First-principles data

DFT-r2SCAN predicts that trigonal InAlAsP in P3m1 has a length of lattice vector a of 4.085 angstrom and a lattice parameter c of 6.713 angstrom.
DFT (LDA) predicts that Sb substituting for Nb in Li2NbOsO6 in R-3 (1 in 4) (remark: doubtful) has a total magnetization of the cell of 0.007 Bohr magnetons and a highest spin moment of any atom of 0.001 Bohr magnetons.
DFT-PBEsol gives Al_{P}^0 (next to 1 Al and 3 Ga) in rhombohedral GaAlP2 in R3m (28-atom cell, from the pure elements) an E_f of 3.54 eV.
DFT-r2SCAN gives a (100)-oriented film of NiPt (about 9 Å thick ({111} on the underlying cubic axes), with Ru for the outermost Pt) (remark: doubtful) a WF of 5.11 eV.
PBE0 predicts that Ca_{Y} in tetragonal CsY2CAs in P4mm (under +1% of biaxial strain in the (001) plane (on the ordered crystal's own axes), 12.5% Ca) (remark: doubtful) has a total magnetization of the cell of 0.000 Bohr magnetons and a highest spin moment of any atom of 0.000 Bohr magnetons.
DFT-PBE predicts that a (0001) film of La3Sc (about 8 Å thick, with Lu for the outermost La) has a WF of 2.79 eV.
SevenNet-0 (machine-learned potential) gives cubic palladium diselenide(110) surface (8.8 Å film) a surface energy of 0.15 J m-2.
MACE-MPA-0 (machine-learned potential) predicts that a neutral Sb vacancy in Ga2AlP2Sb in P3m1 (24-atom cell, from the pure elements) has an E_f of 1.35 eV.
DFT-PBEsol predicts that fluorite-type AuGa2 (remark: doubtful) has a D(E) averaged from about 0.4 eV below to about 0.4 eV above E_F of 0.284 states/eV per atom.
DFT-PBE predicts that Nb_{Hf}^0 in orthorhombic HfNbN2 in Pmma (32-atom cell) has a D(E) averaged from about 0.4 eV below to about 0.4 eV above E_F of 0.382 states/eV per atom.
DFT-PBE predicts that monoclinic TiTa3Nb2N6 in Pm has a D(E) averaged from about 0.4 eV below to about 0.4 eV above E_F of 0.285 states/eV per atom.
DFT-PBE predicts that the (0001) surface of hcp Y in P63/mmc (8.4 Å film) has a D(E) averaged from about 0.2 eV below to about 0.2 eV above E_F of 2.205 states/eV per atom.
r2SCAN+D3(BJ) predicts that Sb_{S} (next to 2 Nb and 1 W) in monoclinic NbWS2Se2 in Cm (1 in 12) (remark: doubtful: the average over energy may be far from the value at the Fermi level itself, and can even change the other way) has a D(E) averaged from about 0.4 eV below to about 0.4 eV above E_F of 0.400 states/eV per atom.
DFT-PBEsol predicts that the (11-20) surface of CoPt in R-3m (9.3 Å film) has a WF of 4.64 eV.
DFT (LDA) predicts that rhombohedral Sn2SeTe(11-20) surface in R-3m (4.3 Å film) (remark: doubtful: it includes the strain energy of another functional's geometry) has a surface energy of 0.31 J m-2.
DFT (LDA) predicts that Si_{N} in nitratine (sodium nitrate) in R-3c (12.5% Si) has a total magnetization of the cell of 0.965 Bohr magnetons and a highest spin moment of any atom of 0.242 Bohr magnetons.
DFT-PBE gives W substituting for Ta in TaNbC2 in P-6m2 (1 in 8) a D(E) averaged from about 0.4 eV below to about 0.4 eV above E_F of 0.395 states/eV per atom.
PBE+D3(BJ) gives a sheet of Sb2Te3 in R-3m (3 layers) a cleavage energy of 0.50 J m-2.
r2SCAN+D3(BJ) predicts that H4CdZnO4 in P2/m has a mean interlayer distance of 4.537 angstrom.
DFT-PBE gives Li_{i}^0 in rocksalt yttrium nitride (32-atom cell, Y-rich) an E_f of 2.05 eV.
DFT-PBEsol gives ZrSi2-type hafnium digermanide(001) surface (5.6 Å film) (remark: doubtful) a D(E) averaged from about 0.2 eV below to about 0.2 eV above E_F of 0.477 states/eV per atom.
DFT-PBEsol gives trigonal Al2Co in P-3m1 an average volume per atom of 13.3 Å3/atom.
DFT-PBE gives In_{Co} in tetragonal cobalt(II) chloride in I-42d (1 in 10) a length of lattice vector a of 5.888 angstrom, a lattice parameter c of 10.10 angstrom, a mean dopant–neighbour distance over the 4 closest atoms of 2.498 angstrom and a change in cell volume per atom of 4.958 %.
SevenNet-0 (machine-learned potential) predicts that v_{Al}^0 (site 2 of 3) in rhombohedral Al5BN6 in R3 (48-atom cell, from the pure elements) has an E_f of 8.48 eV.